DFT results

DFT-PBEsol predicts that a (100)-oriented tetragonal Zr2Ga surface in I4/mcm, #140 (9.9 Å thick) has an average nearest-neighbor distance of 2.735 Å, a film thickness (nucleus to nucleus) of 8.104 Å and a closest atom–atom distance of 2.694 Å.
revPBE predicts that a thin film exposing the (110) face of GaCo (approximately 12 Å thick, with Ti on the outermost Ga sites) has a density of electronic states g(E) within roughly 0.2 eV on either side of the Fermi level of 0.837 states/eV per atom.
DFT-PBEsol predicts that a (10-10)-oriented trigonal Sc2YN3 surface in P-3m1, #164 (11.3 Å thick) has an E_surf of 3.12 J m-2.
DFT-PBE predicts that orthorhombic Na12Au2CuAgO8 in Amm2, #38 has a bulk modulus B of 39 GPa.